DFT results

compound; system; functional; remark; s-electron gain inside the atomic sphere vs. the same atom with no defect
amorphous-phase InGaZnO4; "Ga atom (with a share of the trapped electrons; neighbours O at 1.89, 1.93 and 1.93 Å; nearest metal In at 2.64 Å; 3.13 Å from the defect) at interstitial H (charge -1; as a hydroxyl; nearest metals Ga at 2.4 Å, Zn at 2.6 Å, In at 2.8 Å, Ga at 3.1 Å and Zn at 3.3 Å)"; r2SCAN meta-GGA; "a learned potential made the glass; metals trap two of the electrons, and in HSE06 such forms are almost never as stable as charge +1; includes a lasting rearrangement of the glass"; 0.09